crystal & space group & case & functional & calculated E$_{gap}$ [eV] \\
\hline
orthorhombic Au$_{2}$RbPSe$_{4}$ & I222 & - & HSE06 & 2.24 \\
orthorhombic AlGa$_{3}$In$_{2}$P$_{6}$ & Pmm2 & on the lattice of In2Ga3AlAs6 & HISS & 1.77 \\